crystal & case & functional & remark & result \\
\hline
gas-phase reaction NbEt5 + NH3 → NbEt4(NH2) + C2H6 & - & r²SCAN-D4//PBE0-D3(BJ) & not checked against measurements; the barrier from the reactants' complex may be much higher & activation enthalpy at 298 K (one step, from separated reactants) 42.6 kJ/mol \\
the gas-phase abstraction Co(tmeda)Cl2 + CH3 → Co(tmeda)Cl + CH3Cl & tmeda: tetramethylethylenediamine & ωB97M-V//ωB97X-D3(BJ) & this method missed its lab check on activation energies & activation enthalpy at 298 K (from separated reactants, triplet path) 91.4 kJ/mol \\
the gas-phase ligand exchange ZrCl4 + SiH3N(CH3)2 → Zr(N(CH3)2)Cl3 + SiH3Cl & - & r²SCAN-D4//ωB97X-D3(BJ) & not checked against measurements & activation enthalpy at 298 K (from separated reactants, singlet path) 24.3 kJ/mol \\
gas-phase oxidative-addition pathway from Ni(CO)3 + CH4 to NiH(CH3)(CO)3 & - & CCSD(T)//ωB97X-D3(BJ) & the same calculation in ωB97M-V missed its lab check on activation energies; a large T1 diagnostic; a far lower saddle may exist; its basis overbinds saddles with such heavy atoms, so the barrier is probably too low & activation enthalpy at 298 K (from separated reactants, singlet path) 197.9 kJ/mol \\
gas-phase reaction cyclo[C(CH3)(SiI3)CHCHCHCH] → cyclo[C(CH2)CHCHCHCH] + SiHI3 & - & optB88-vdW//PBE0-D3(BJ) & the same calculation in ωB97M-V missed its lab check on main-group barriers & activation enthalpy at 298 K (one step) 280.3 kJ/mol \\
gas-phase reaction Zr(tBu)Cl3 → ZrHCl3 + Me2C=CH2 & - & PBE0-D3(BJ) & not checked against measurements; the saddle lies below the separated products & activation enthalpy at 298 K (one step) 119.6 kJ/mol; activation entropy at 298 K and 1 bar (one step) -6 J/(mol K) \\
gas-phase reaction WO2I2 + SiH4 → WO2HI + SiH3I & - & CCSD(T)//PBE0-D3(BJ) & not checked against measurements & activation enthalpy at 298 K (one step, from separated reactants) 115.8 kJ/mol \\
the gas-phase oxidative addition RhCl(PF3)2 + SiH2Cl2 → Rh(SiH2Cl)Cl2(PF3)2 & - & r²SCAN-D4//ωB97X-D3(BJ) & the same calculation in ωB97M-V missed its lab check on activation energies & activation enthalpy at 298 K (from separated reactants, singlet path) -43.6 kJ/mol \\
gas-phase reaction Al(C2H5)2(CH3O) → AlH(C2H5)(CH3O) + C2H4 & - & r²SCAN+rVV10//PBE0-D3(BJ) & the same calculation in ωB97M-V missed its lab check on main-group barriers & activation enthalpy at 298 K (one step) 130.3 kJ/mol \\
gas-phase reaction TaF4(OiPr) → TaF4(OH) + propene & - & CCSD(T)//PBE0-D3(BJ) & not checked against measurements & activation enthalpy at 298 K (one step) 183.0 kJ/mol \\
gas-phase silylation reaction ZrCl4 + SiH2Cl2 → Zr(SiHCl2)Cl3 + HCl & - & r²SCAN-D4//ωB97X-D3(BJ) & not checked against measurements; the saddle lies below the separated products & activation enthalpy at 298 K (from separated reactants, singlet path) 178.5 kJ/mol \\
gas-phase reaction B(NEt2)3 → BH(NEt2)2 + EtN=CHMe & - & ωB97M-V//PBE0-D3(BJ) & not checked against measurements & activation enthalpy at 298 K (one step) 278.4 kJ/mol; Gibbs energy of activation at 298 K and 1 bar (one step) 273 kJ/mol; Gibbs energy of activation at 500 K and 1 bar (one step) 269 kJ/mol; Gibbs energy of activation at 700 K and 1 bar (one step) 265 kJ/mol \\